DFT results

According to B2GP-PLYP-D3(BJ)//ωB97X-D3(BJ), the gas-phase dissociative ionization e⁻ + SiCl(OMe) → Si(OMe) + Cl⁺ + 2 e⁻ (remark: not checked against measurements) has an E_th (thermochemical, 0 K) of 17.48 eV.
According to ωB97M-V//ωB97X-D3(BJ), the gas-phase dissociative ionization e⁻ + CF2ICF2I → CF2ICFI + F⁺ + 2 e⁻ (parent molecule: tetrafluoro-1,2-diiodoethane) has an E_th (thermochemical, 0 K) of 22.27 eV.
At the CCSD(T)//ωB97X-D3(BJ) level, the gas-phase ion-pair formation e⁻ + SiMe2(nBu) → SiMe2⁻ + nBu⁺ (rearranged) + e⁻ (remark: not checked against measurements) shows an E_th (thermochemical, 0 K) of 9.21 eV.
At the ωB97M-V//ωB97X-D3(BJ) level, the reaction Pb(OH)2(g) + e⁻ → Pb(OH)⁺(g) + OH⁻(g) + e⁻ (remark: not checked against measurements) shows an E_th (thermochemical, 0 K) of 8.64 eV.
According to r²SCAN-D4//ωB97X-D3(BJ), the gas-phase electron-impact dissociative ionization e + InF(NH2) → InF⁺ + NH2 + 2e (remark: not checked against measurements) has an E_th (thermochemical, 0 K) of 10.76 eV.
At the CCSD(T)//ωB97X-D3(BJ) level, the gas-phase dissociative ionization e⁻ + MeOCH2CH2OMe → CH3OCH2CH2 + OCH3⁺ (rearranged) + 2 e⁻ (parent molecule: 1,2-dimethoxyethane) shows an E_th (thermochemical, 0 K) of 10.76 eV.
At the ωB97M-V//ωB97X-D3(BJ) level, the gas-phase dissociative ionization e⁻ + Al(C5Me5)Me → Al(C5Me5) + CH3⁺ + 2 e⁻ (remark: not checked against measurements) shows an E_th (thermochemical, 0 K) of 10.74 eV.
According to CCSD(T)//ωB97X-D3(BJ), the reaction Ti(NH2)3(g) + e⁻ → Ti(NH2)2⁺(g) + NH2⁻(g) + e⁻ (remark: not checked against measurements) has an E_th (thermochemical, 0 K) of 9.92 eV.
At the CCSD(T)//ωB97X-D3(BJ) level, the gas-phase dissociative electron attachment e⁻ + AuCl(N2) → AuCl⁻ + N2 (remark: not checked against measurements) shows an E_th (thermochemical, 0 K) of -0.96 eV.
At the PBE0-D3(BJ)//ωB97X-D3(BJ) level, the gas-phase dissociative ionization e⁻ + c-C5F8 → C5F7⁺ (SMILES F[C]1C(F)=C(F)C(F)(F)C1(F)F) + F + 2 e⁻ (parent molecule: octafluorocyclopentene) shows an E_th (thermochemical, 0 K) of 12.95 eV.
According to r²SCAN-D4//ωB97X-D3(BJ), the gas-phase electron-impact dissociative ionization HOBr + e⁻ → Br⁺ + OH + 2e⁻ (remark: not checked against measurements) has an E_th (thermochemical, 0 K) of 13.86 eV.
According to B2GP-PLYP-D3(BJ)//ωB97X-D3(BJ), the gas-phase dipolar dissociation e⁻ + InI → In⁺ + I⁻ + e⁻ (remark: not checked against measurements) has an E_th (thermochemical, 0 K) of 6.13 eV.
At the PBE0-D3(BJ)//ωB97X-D3(BJ) level, the gas-phase dissociative electron attachment e⁻ + GeMeBr3 → GeMeBr2⁻ + Br (remark: not checked against measurements) shows an E_th (thermochemical, 0 K) of 0.45 eV.
According to ωB97M-V//ωB97X-D3(BJ), the gas-phase ion-pair formation e⁻ + AlCl(OSiMe3) → AlCl⁻ + OSiMe3⁺ (rearranged) + e⁻ (remark: not checked against measurements) has an E_th (thermochemical, 0 K) of 9.41 eV.
According to ωB97M-V//ωB97X-D3(BJ), the gas-phase dissociative ionization e⁻ + MoCp(NH2)2 → Mo(NH2)2⁺ + Cp + 2 e⁻ (remark: not checked against measurements; a ground state's spin is unsure) has an E_th (thermochemical, 0 K) of 10.29 eV.
According to CCSD(T)//ωB97X-D3(BJ), the gas-phase dissociative electron attachment e⁻ + ZrCl3(NHMe) → ZrCl3⁻ + NHMe (remark: not checked against measurements; a ground state's spin is unsure) has an E_th (thermochemical, 0 K) of 2.66 eV.
At the B2GP-PLYP-D3(BJ)//ωB97X-D3(BJ) level, the gas-phase dissociative electron attachment e⁻ + TiCl3Br → TiCl2Br⁻ + Cl (remark: not checked against measurements) shows an E_th (thermochemical, 0 K) of 1.98 eV.
At the CCSD(T)//ωB97X-D3(BJ) level, the electron-attachment-induced fragmentation of vapor-phase AlHFCl into AlFCl⁻ and neutral H (remark: not checked against measurements) shows an E_th (thermochemical, 0 K) of 1.43 eV.
At the B2GP-PLYP-D3(BJ)//ωB97X-D3(BJ) level, the reaction TaCl(OH)(g) + e⁻ → Ta(OH)(g) + Cl⁻(g) (remark: not checked against measurements; a ground state's spin is unsure; spin-contaminated) shows an E_th (thermochemical, 0 K) of 1.74 eV.
At the CCSD(T)//ωB97X-D3(BJ) level, the gas-phase dipolar dissociation e⁻ + CrI → Cr⁺ + I⁻ + e⁻ (remark: not checked against measurements) shows an E_th (thermochemical, 0 K) of 6.49 eV.
According to B2GP-PLYP-D3(BJ)//ωB97X-D3(BJ), the gas-phase dissociative electron attachment e⁻ + La(tBu)Cl2 → LaCl2 + tBu⁻ (remark: not checked against measurements) has an E_th (thermochemical, 0 K) of 2.66 eV.
According to B2GP-PLYP-D3(BJ)//ωB97X-D3(BJ), the reaction InHI(g) + e⁻ → InI(g) + H⁻(g) (remark: not checked against measurements) has an E_th (thermochemical, 0 K) of 0.20 eV.
According to B2GP-PLYP-D3(BJ)//ωB97X-D3(BJ), the gas-phase ion-pair formation e⁻ + InMe2(NHMe) → InMe2⁻ + NHMe⁺ (rearranged) + e⁻ (remark: not checked against measurements) has an E_th (thermochemical, 0 K) of 7.66 eV.
At the PBE0-D3(BJ)//ωB97X-D3(BJ) level, the gas-phase dissociative ionization e⁻ + SH(OiPr) → SH⁺ + OiPr + 2 e⁻ (remark: not checked against measurements) shows an E_th (thermochemical, 0 K) of 12.84 eV.